Calculated properties

Cl-precovered (9.6 nm⁻²), Al-terminated θ-CuAl₂(001) with adsorbed CH₃, lateral cell area: 1.46 nm² / rev-vdW-DF2 (remark: the surface itself rearranges; an adsorbed state may be short-lived; the layer has a lower arrangement that the search missed; may include a further rebuilding of the surface) / d_min(C–Al), adsorbate C to surface Al 1.97 Å / d(C–H) in the adsorbate 1.10 Å
Ti(CH2)(CH3)Cp2 adsorbed on Al-terminated Al3Ti(110) / rev-vdW-DF2 / d_min(C–Al), adsorbate C to surface Al 2.02 Å / d_max(Ti-C) within the adsorbate 2.41 Å / maximum C-C bond length within the adsorbate 1.43 Å
adsorbed CH₃NCH on Al-terminated RuAl(100) / rev-vdW-DF2 / d_min(C–Al), adsorbate C to surface Al 2.05 Å / d_min(N–Al), adsorbate N to surface Al 2.02 Å / d_max(C-H) within the adsorbate 1.11 Å / d_max(C-N) within the adsorbate 1.46 Å
adsorbed CCHC on Al-terminated Al₃Ta(110) / rev-vdW-DF2 / d_min(C–Al), adsorbate C to surface Al 1.95 Å / d_min(C–Ta), adsorbate C to surface Ta 2.45 Å / internal C-C bond length of the adsorbate 1.41 Å / d(C–H) in the adsorbate 1.10 Å
CH₂NH₂ adsorbate on γ-phase TiAl(110) with Al termination / rev-vdW-DF2 / d_min(C–Al), adsorbate C to surface Al 2.05 Å / d_min(N–Al), adsorbate N to surface Al 2.03 Å / d(C–H) in the adsorbate 1.10 Å / d(C–N) in the adsorbate 1.51 Å / d(N–H) in the adsorbate 1.03 Å
CH₂CH adsorbed on (110)-oriented, Al/Ni-terminated NiAl after prior adsorption of 6.4 Al(CH₃) per nm², lateral cell area: 0.94 nm² / rev-vdW-DF2 (remark: the layer rearranges into a higher form than its reference, and a lower one may exist) / d_min(C–Al), adsorbate C to surface Al 2.02 Å / d_min(C–Ni), adsorbate C to surface Ni 2.06 Å / d(C–H) in the adsorbate 1.10 Å / internal C-C bond length of the adsorbate 1.40 Å
atomic C adsorbed on Al/Sc-terminated Al3Sc(111) precovered with 14.6 N per nm², 1.16 nm² cell / rev-vdW-DF2 (remark: the surface itself rearranges; the layer rearranges into a higher form than its reference, and a lower one may exist; the layer has a lower arrangement that the search missed; may include a further rebuilding of the surface) / d_min(C–Al), adsorbate C to surface Al 2.04 Å / d_min(C–Sc), adsorbate C to surface Sc 2.20 Å
RuCp2 adsorbed on amorphous Al2O3 with 7.2 F per nm², coverage 0.90 per nm², intact / r2SCAN+rVV10 (remark: one small patch, and a learned potential made the glass; the surface is metastable, as it has a lower form) / d_min(C_ads-Al_surf) 2.44 Å / maximum change in Ru–C bond length upon adsorption -0.027 Å / maximum change in C–C bond length upon adsorption 0.027 Å